First-principles data

r2SCAN meta-GGA run on MgAgAs-type PrPtBi, (210)-oriented surface finished: specific surface energy = 1.07 J/m2
r2SCAN meta-GGA run on triclinic PbRuF₆ (lead ruthenium fluoride) (P1̄, triclinic) (remark: the magnetic order is undecided) finished: site magnetic moment (max.) = 1.17 Bohr magnetons, magnetization = 0.19 T, E(lowest non-FM order) − E(FM) = 0.0 meV per magnetic atom
r2SCAN meta-GGA run on tetragonal FeCo₃Al₂ intermetallic (P4/mmm, tetragonal), (110)-oriented surface finished: WF = 4.91 eV
r2SCAN meta-GGA run on orthorhombic Y₃NiSn₂ intermetallic (Pnma, orthorhombic) finished: average volume per atom = 25.5 Å3/atom
r2SCAN+rVV10 run on tetragonal Cs₄InI₅ (cesium indium iodide) (I4, tetragonal) finished: G = 4 GPa, tensile modulus = 11 GPa
r2SCAN+rVV10 run on Cd2MnTe3 (P3m1) finished: average volume per atom = 33.4 Å3/atom
HSE06 hybrid DFT run on monoclinic Na₃BS₃ (C2/c, monoclinic) finished: calculated Eg = 3.61 eV
r2SCAN+rVV10 run on trigonal ordered CdTe₀.₈S₀.₂ (P3m1, trigonal) finished: incompressibility = 45 GPa
r2SCAN meta-GGA run on tetragonal Cd₃SiO₅ (P4/nmm, tetragonal) finished: net magnetization = 0.00 Bohr magnetons per atom
r2SCAN+U+rVV10 run on orthorhombic Cs₃CoBr₅ (cesium cobalt bromide) (Pnma, orthorhombic) finished: site magnetic moment (max.) = 2.59 Bohr magnetons, magnetization = 0.00 T, E(lowest non-FM order) − E(FM) = -1 meV per magnetic atom
r2SCAN with spin-orbit coupling run on orthorhombic TiGe (titanium germanide) (Pnma, orthorhombic) finished: r2SCAN Weyl node separation Δk for the nodes nearest EF = 0.00 Å⁻¹
r2SCAN meta-GGA run on tetragonal V₄Mo₃Al intermetallic (P4/mmm, tetragonal) finished: net magnetization = 0.00 Bohr magnetons per atom
r2SCAN meta-GGA run on tetragonal ordered ZnSe₀.₂S₀.₈ (I4̄m2, tetragonal) finished: enthalpy of formation = -0.95 eV per atom
AFQMC on cohesion (against r2SCAN+rVV10) run on rhombohedral ordered Ba₀.₅Sr₀.₅O (R3̄m, rhombohedral) finished: auxiliary-field quantum Monte Carlo correction to the cohesive energy = -0.26 eV per atom
r2SCAN meta-GGA run on orthorhombic CaSc₄O₆ (calcium scandium oxide) (Cmcm, orthorhombic) finished: average volume per atom = 11.6 Å3/atom
DFT (PBEsol) run on tetragonal Zr₄IrGa intermetallic (P4/mcc, tetragonal) finished: D_calc = 8.77 g/cm^3, energy relative to the most stable decomposition products = 23 meV/atom, total DOS at the Fermi energy = 1.37 per eV per atom
r2SCAN+rVV10 run on orthorhombic La₄AsTe₃ (Cmmm, orthorhombic) finished: D_calc = 6.43 g/cm^3, energy relative to the most stable decomposition products = 3 meV/atom, crystal binding energy relative to isolated atoms = 5.31 eV per atom, total DOS at the Fermi energy = 0.51 per eV per atom
r2SCAN meta-GGA run on Ba5V5O14 (P-3m1) finished: G = 43 GPa, tensile modulus = 113 GPa
r2SCAN meta-GGA run on double perovskite Ba₂MgWO₆ (Fm3̄m, cubic) finished: G = 82 GPa, tensile modulus = 205 GPa
r2SCAN+DMFT at 600 K with a fixed double counting, paramagnetic run on CsCl-type VFe finished: DMFT-calculated electronic gap of the paramagnet = 0.0 eV, largest unscreened (instantaneous) local moment along one axis within DMFT = 1.88 Bohr magnetons, maximum persistent local magnetic moment along one axis in the paramagnetic state (DMFT) = 0.82 Bohr magnetons
r2SCAN+rVV10 run on cubic Cs₂TlYBr₆ (cesium thallium yttrium bromide) (Fm3̄m, cubic) finished: D_calc = 4.24 g/cm^3, energy relative to the most stable decomposition products = 47 meV/atom, crystal binding energy relative to isolated atoms = 3.60 eV per atom
r2SCAN meta-GGA run on ScAl3N4 (Amm2) finished: enthalpy of formation = -1.57 eV per atom
r2SCAN meta-GGA run on wurtzite GaN (P63mc), (11-20) surface finished: specific surface energy = 1.96 J/m2
r2SCAN meta-GGA run on monoclinic Na₂La₂PtO₆ (sodium lanthanum platinum oxide) (C2, monoclinic) finished: incompressibility = 120 GPa
a second structure type run on half-Heusler YPtSb, type: ZrBeSi finished: volume change on transformation to the ZrBeSi-type structure = -4.5 %, change in DFT band gap on transformation to the ZrBeSi-type structure = -0.22 eV
r2SCAN+rVV10 run on monoclinic TlSeS (C2, monoclinic) finished: calculated Eg = 1.09 eV
HSE06 hybrid DFT run on cubic Bi₂Zr₂O₇ (bismuth zirconium oxide) (Fd3̄m, cubic) finished: average volume per atom = 13.9 Å3/atom
HSE06 hybrid DFT run on anti-Ruddlesden-Popper Ba₄Sb₂O finished: calculated direct band gap = 1.19 eV
r2SCAN meta-GGA run on Sc5CS4 (C2/m) finished: incompressibility = 106 GPa
r2SCAN+U run on orthorhombic Gd₃CuO₆ (gadolinium copper oxide) (Cmc2₁, orthorhombic) finished: enthalpy of formation = -2.96 eV per atom
r2SCAN meta-GGA run on triclinic Ni₄GeB (P1̄, triclinic), no spin finished: average volume per atom = 10.2 Å3/atom
HSE06 hybrid DFT run on trigonal AgPt₂Se₃ (silver platinum selenide) (P3̄m1, trigonal) finished: calculated direct band gap = 0.88 eV, D_calc = 9.64 g/cm^3, energy relative to the most stable decomposition products = -11 meV/atom